crystal, space group, system, theory, result
monoclinic Cu₂CdSnSeS₃, "Cm, no. 8", F at an interstitial site (Fᵢ), "the study of a defect (r2SCAN, against HSE06's band edges)", defect formation energy at mid-gap under the most favorable growth conditions 1.20 eV; interstitial E_f at E_F = E_g/2 (elemental chemical potential) -2.16 eV
ABW-type RbAlSiO₄, -, -, r2SCAN, shear modulus of elasticity 31 GPa; Young's modulus E 76 GPa
Cu5Au4Al, P-1, -, r2SCAN, average volume per atom 14 Å^3/atom
chalcopyrite silver aluminum sulfide, -, -, r2SCAN, B_0 70 GPa
Ac2Sn3, P-1, -, r2SCAN, formation enthalpy -0.8 eV atom⁻¹
monoclinic La₇Ag₈ZrO₁₆, "Cm, no. 8", -, r2SCAN, shear modulus of elasticity 22 GPa; Young's modulus E 61 GPa
malayaite (CaSnSiO₅), -, -, HSE06, theoretical minimum vertical gap between the valence and conduction bands 5.43 eV; theoretical E_gap with SO coupling 5.33 eV
double perovskite Ba2MgWO6, Fm-3m, (110) surface, r2SCAN, valence band maximum below the vacuum level 5.7 eV